## trigonal Pb₃Bi₂ (P-3m1)
DFT (PBE) results
lowest optical phonon frequency at Γ (imaginary shown as negative): 33.79 1/cm

## rock-salt LaAs (Fm-3m), +3% biaxial strain in the (001) plane
DFT (PBE) results
energy difference ΔE with respect to the unstrained lattice: 24.05 meV per atom
⟨σ∥⟩ (tension positive): 4.089 GPa